First-principles data

fcc CoH by r²SCAN → calculated Eg^dir 0.22 eV
CsRuO4(O2)Cl (P21) by r²SCAN → cell volume per atom 20 Å³/atom
Zr2GeO6 (P4_2/nmc, No. 137) by r²SCAN → net magnetic moment μ 0.0 Bohr magnetons per atom
MoCo (P21/m) by r²SCAN → crystal density 9.57 g/cm³, decomposition energy ΔEd (compound minus competing phases) 137 meV/atom, E_coh per atom 5.04 eV/atom, DOS at the Fermi level 0.69 per eV per atom